Computed values

* CuCdGaS3 (C2221): DD-r2SCANH with spin-orbit coupling calculated band gap 2.05 eV
* Rb₃BP₂ (C2/c, No. 15): HSE06 calculated band gap 2.34 eV